Calculated properties

Q: What does DFT-r2SCAN give for Ti3Nb2Ge3 (P63/mcm, no. 193)?
A: The Vzz at the Ti nucleus is -3.79 ×10²¹ V/m², the ηQ(Ti) is 0.16, the absolute value of the nuclear quadrupole coupling constant of titanium is 22.7 MHz, the highest nuclear quadrupole resonance frequency of titanium is 4.84 MHz, the Vzz at the Nb nucleus is -3.95 ×10²¹ V/m² and the ηQ(Nb) is 0.00.

Task: estimate the DFT-r2SCAN result for NaCeIrH6 (F-43m, no. 216).
Answer: Vzz at the Na nucleus -0.03 ×10²¹ V/m², Vzz at the H nucleus 0.86 ×10²¹ V/m², ηQ(H) 0.32, absolute value of the nuclear quadrupole coupling constant of hydrogen 0.059 MHz and highest nuclear quadrupole resonance frequency of hydrogen 0.049 MHz

Q: What does DFT-r2SCAN give for W2CoRh (P4/mmm, no. 123)?
A: The Vzz at the W nucleus is 8.20 ×10²¹ V/m², the ηQ(W) is 0.00, the Vzz at the Co nucleus is -3.52 ×10²¹ V/m², the ηQ(Co) is 0.00, the absolute value of the nuclear quadrupole coupling constant of cobalt is 35.7 MHz and the highest nuclear quadrupole resonance frequency of cobalt is 7.66 MHz.

Task: estimate the DFT-r2SCAN result for Ca6Zn5Si (Cmmm, no. 65).
Answer: Vzz at the Si nucleus -0.92 ×10²¹ V/m² and ηQ(Si) 0.28

Q: What does r2SCAN+rVV10 give for Na3Sr2NbSe6 (C2/m)?
A: The Vzz at the Sr nucleus is 1.38 ×10²¹ V/m², the ηQ(Sr) is 0.12, the absolute value of the nuclear quadrupole coupling constant of strontium is 10.1 MHz, the highest nuclear quadrupole resonance frequency of strontium is 1.69 MHz, the Vzz at the Nb nucleus is -3.30 ×10²¹ V/m² and the ηQ(Nb) is 0.44.

Task: estimate the DFT-r2SCAN result for SrPdGeSi2 (I4mm, no. 107).
Answer: Vzz at the Si nucleus 4.57 ×10²¹ V/m² and ηQ(Si) 0.38

Task: estimate the r2SCAN+rVV10 result for C14H10N4S2 (P21/c, no. 14).
Answer: Vzz at the S nucleus 17.7 ×10²¹ V/m², ηQ(S) 0.78, absolute value of the nuclear quadrupole coupling constant of sulfur 29.7 MHz and highest nuclear quadrupole resonance frequency of sulfur 16.3 MHz

Q: What does DFT-r2SCAN give for CaCo4Ga8 (I4/mmm)?
A: The Vzz at the Ca nucleus is 2.49 ×10²¹ V/m², the ηQ(Ca) is 0.00, the absolute value of the nuclear quadrupole coupling constant of calcium is 2.46 MHz, the highest nuclear quadrupole resonance frequency of calcium is 0.527 MHz, the Vzz at the Co nucleus is 1.81 ×10²¹ V/m² and the ηQ(Co) is 0.14.

Q: What does DFT-r2SCAN give for La2Pd3Ge5 (Ibam, no. 72)?
A: The Vzz at the La nucleus is -3.06 ×10²¹ V/m², the ηQ(La) is 0.15, the absolute value of the nuclear quadrupole coupling constant of lanthanum is 15.2 MHz and the highest nuclear quadrupole resonance frequency of lanthanum is 3.26 MHz.

Task: estimate the DFT-r2SCAN result for Y6PtIn2 (P-62m, no. 189).
Answer: Vzz at the In nucleus 18.9 ×10²¹ V/m², ηQ(In) 0.00, absolute value of the nuclear quadrupole coupling constant of indium 353 MHz and highest nuclear quadrupole resonance frequency of indium 58.8 MHz

Q: What does DFT-r2SCAN give for MnRh3 (Pmmn, no. 59)?
A: The Vzz at the Mn nucleus is 0.20 ×10²¹ V/m², the ηQ(Mn) is 0.29, the absolute value of the nuclear quadrupole coupling constant of manganese is 1.62 MHz and the highest nuclear quadrupole resonance frequency of manganese is 0.478 MHz.

Task: estimate the DFT-r2SCAN result for MgWB4 (Immm, no. 71).
Answer: Vzz at the B nucleus 0.82 ×10²¹ V/m², ηQ(B) 0.93, absolute value of the nuclear quadrupole coupling constant of boron 0.808 MHz and highest nuclear quadrupole resonance frequency of boron 0.459 MHz